formula  symmetry  functional  result  expt.
Cs2O  P-3m1  r2SCAN+rVV10  electron effective mass for density of states calculations 0.39 m0; minimum directional electron effective mass 0.38 m0; largest principal value of the conduction-band effective mass tensor 0.43 m0; interband spacing to the next-higher band at the electron band edge 2.24 eV; hole density-of-states effective mass 5.64 m0; hole effective mass in the lightest direction 1.30 m0  -
Li2Cd2AlP3  Imm2  r2SCAN meta-GGA  electron effective mass for density of states calculations 0.47 m0; minimum directional electron effective mass 0.24 m0; largest principal value of the conduction-band effective mass tensor 0.62 m0; interband spacing to the next-higher band at the electron band edge 1.03 eV; hole density-of-states effective mass 0.63 m0; hole effective mass in the lightest direction 0.18 m0  -
GePt2Se2Si  #146  r2SCAN+rVV10  electron effective mass for density of states calculations 1.27 m0; minimum directional electron effective mass 0.38 m0; largest principal value of the conduction-band effective mass tensor 0.50 m0; interband spacing to the next-higher band at the electron band edge 0.22 eV; hole density-of-states effective mass 1.55 m0; hole effective mass in the lightest direction 0.31 m0  -
BrHgLuSe  #63  r2SCAN+D4  electron effective mass for density of states calculations 1.61 m0; minimum interband spacing to the next-higher band over near-edge electron states 0.00 eV; minimum directional electron effective mass 0.46 m0; largest principal value of the conduction-band effective mass tensor 33.24 m0; interband spacing to the next-higher band at the electron band edge 0.17 eV; hole density-of-states effective mass 1.48 m0  -
gamma-GaSe  R3m  r2SCAN+D4  electron effective mass for density of states calculations 0.23 m0; minimum interband spacing to the next-higher band over near-edge electron states 0.58 eV; minimum directional electron effective mass 0.20 m0; largest principal value of the conduction-band effective mass tensor 0.24 m0; interband spacing to the next-higher band at the electron band edge 1.21 eV; hole density-of-states effective mass 0.76 m0  GaSe (phase not stated): electron mass = 0.17 m_e (in the basal plane, direct-gap conduction band minimum)
double perovskite Ba2MgO6Te  -  r2SCAN meta-GGA  electron effective mass for density of states calculations 0.37 m0; minimum directional electron effective mass 0.38 m0; largest principal value of the conduction-band effective mass tensor 0.38 m0; interband spacing to the next-higher band at the electron band edge 2.80 eV; hole density-of-states effective mass 7.01 m0; hole effective mass in the lightest direction 2.12 m0  -
monoclinic InSe  #12  r2SCAN+rVV10  electron effective mass for density of states calculations 0.53 m0; minimum directional electron effective mass 0.14 m0; largest principal value of the conduction-band effective mass tensor 0.60 m0; interband spacing to the next-higher band at the electron band edge 1.84 eV; hole density-of-states effective mass 0.67 m0; hole effective mass in the lightest direction 0.18 m0  InSe (phase not stated): electron mass = 0.143 m_e; InSe (γ, R3m): hole mass = 0.17 m_e (along c, photoluminescence)
BaS4Sn3  #160  r2SCAN+rVV10  electron effective mass for density of states calculations 0.31 m0; minimum directional electron effective mass 0.31 m0; largest principal value of the conduction-band effective mass tensor 0.38 m0; interband spacing to the next-higher band at the electron band edge 0.78 eV; hole density-of-states effective mass 0.68 m0; hole effective mass in the lightest direction 0.40 m0  -
AgAuBr2Cl2  #15  r2SCAN meta-GGA  electron effective mass for density of states calculations 1.51 m0; minimum directional electron effective mass 0.66 m0; largest principal value of the conduction-band effective mass tensor 3.96 m0; interband spacing to the next-higher band at the electron band edge 0.52 eV; hole density-of-states effective mass 8.33 m0; hole effective mass in the lightest direction 1.46 m0  -
Li3MnBr5  P1  r2SCAN+U  electron effective mass for density of states calculations 1.43 m0; minimum interband spacing to the next-higher band over near-edge electron states 0.04 eV; minimum directional electron effective mass 3.00 m0; largest principal value of the conduction-band effective mass tensor 4.09 m0; interband spacing to the next-higher band at the electron band edge 2.56 eV; hole density-of-states effective mass 2.60 m0  -
FeGaK2Te4  #121  r2SCAN+rVV10  electron effective mass for density of states calculations 3.02 m0; minimum directional electron effective mass 2.01 m0; largest principal value of the conduction-band effective mass tensor 2.92 m0; interband spacing to the next-higher band at the electron band edge 0.19 eV; hole density-of-states effective mass 5.67 m0; hole effective mass in the lightest direction 2.07 m0  -
AsO2S4Sb3  #1  r2SCAN+D4  electron effective mass for density of states calculations 0.88 m0; minimum interband spacing to the next-higher band over near-edge electron states 0.80 eV; minimum directional electron effective mass 0.19 m0; largest principal value of the conduction-band effective mass tensor 4.06 m0; interband spacing to the next-higher band at the electron band edge 0.91 eV; hole density-of-states effective mass 1.50 m0  -